Computed values

Ti₃Ta₂C₄ in P-3m1; r²SCAN; shear modulus of elasticity: 187 GPa; elastic modulus: 452 GPa
layered Li2MnO3 in C2/m; r2SCAN+rVV10; shear modulus of elasticity: 95 GPa; elastic modulus: 229 GPa
Ta2N in P-31m; r²SCAN; shear modulus of elasticity: 163 GPa; elastic modulus: 415 GPa [lab value: Ta2N (P63/mmc): Young's modulus 400 GPa (film, vacuum annealed at 600 C, on sapphire, nanoindentation)]
BaMg₉Cd₂ in I4₁/amd; r²SCAN; shear modulus of elasticity: 31 GPa; elastic modulus: 73 GPa
Zr₂CoAl₈ in P4/mmm; r²SCAN; shear modulus of elasticity: 82 GPa; elastic modulus: 200 GPa
perovskite CdHfO₃; r²SCAN; shear modulus of elasticity: 85 GPa; elastic modulus: 223 GPa
FeAl₂S₄ in P-3m1; r2SCAN+rVV10; shear modulus of elasticity: 23 GPa; elastic modulus: 60 GPa
Ca₂PtAg in P2₁/m; r²SCAN; shear modulus of elasticity: 23 GPa; elastic modulus: 61 GPa
CuS₂ in Pa-3; r²SCAN; shear modulus of elasticity: 37 GPa; elastic modulus: 98 GPa
Ti₃Pd₄Zn₄ in Immm; r²SCAN; shear modulus of elasticity: 46 GPa; elastic modulus: 126 GPa
CaCu₂V₂O₈ in P-1; r2SCAN+U; shear modulus of elasticity: 34 GPa; elastic modulus: 90 GPa
HgTl2O in R3m; r²SCAN; shear modulus of elasticity: 9 GPa; elastic modulus: 24 GPa
Sc₇Si₂Te₂ in Imm2; r2SCAN+rVV10; shear modulus of elasticity: 44 GPa; elastic modulus: 112 GPa
Mn₂V₃O₈ in P4₃32; r2SCAN+U; shear modulus of elasticity: 42 GPa; elastic modulus: 114 GPa
CaCu3Mn2Ru2O12 in C2/m; r²SCAN; shear modulus of elasticity: 107 GPa; elastic modulus: 276 GPa
NbVO₄ in P2₁/c; r2SCAN+U; shear modulus of elasticity: 102 GPa; elastic modulus: 264 GPa
AuCu3-type YIn₃ in Pm-3m; r²SCAN; shear modulus of elasticity: 28 GPa; elastic modulus: 72 GPa
Y2Mg3In3 in Pmmm; r²SCAN; shear modulus of elasticity: 38 GPa; elastic modulus: 92 GPa
Sc₂SbO in Pmmn; r²SCAN; shear modulus of elasticity: 33 GPa; elastic modulus: 90 GPa
Ho₄GaGe₃ in Pmm2; r²SCAN; shear modulus of elasticity: 61 GPa; elastic modulus: 149 GPa
In2SnTe in I-42d; r²SCAN; shear modulus of elasticity: 17 GPa; elastic modulus: 44 GPa
Y₂TiN₃ in Immm; r²SCAN; shear modulus of elasticity: 141 GPa; elastic modulus: 341 GPa
Nb₂Mn₃Ir in P6₃/mmc; r²SCAN; shear modulus of elasticity: 104 GPa; elastic modulus: 259 GPa
spinel CdRh₂O₄; r²SCAN; shear modulus of elasticity: 44 GPa; elastic modulus: 122 GPa
FeGeSbO₆ in P4₂nm; r2SCAN+U; shear modulus of elasticity: 118 GPa; elastic modulus: 301 GPa
Hf₂CN in P4/mmm; r²SCAN; shear modulus of elasticity: 205 GPa; elastic modulus: 490 GPa
NaSrLaF₆ in P3; r²SCAN; shear modulus of elasticity: 37 GPa; elastic modulus: 95 GPa
Cu₃SiS₄ in Pmn2₁; r²SCAN; shear modulus of elasticity: 34 GPa; elastic modulus: 90 GPa
Sc₆Te₂S in P2₁/c; r²SCAN; shear modulus of elasticity: 35 GPa; elastic modulus: 89 GPa
MnGa2Se4 in I-4; r2SCAN+rVV10; shear modulus of elasticity: 22 GPa; elastic modulus: 56 GPa
211 MAX phase Cr₂AlC; GGA-PBEsol; shear modulus of elasticity: 147 GPa; elastic modulus: 355 GPa [lab value: shear modulus 121 GPa (ceramic), Young's modulus 278 GPa (polycrystal, 298 K, hot-pressed at 1400 C for 1 h)]
Ti₃Cu₄Ga₄ in Immm; r²SCAN; shear modulus of elasticity: 78 GPa; elastic modulus: 196 GPa